Simulation summary

Crystal & Space group & System & Theory & Result \\
\hline
Be16 Ge7 P32 Si8 Ti1 & I$\bar{4}$ & - & r2SCANh & total magnetic moment per atom 0.00 μB per atom \\
Ba3 Mg1 Tl1 & Pmc2$_1$ & (100) surface plane & r2SCAN+rVV10 & surface energy σ 0.45 J/m² \\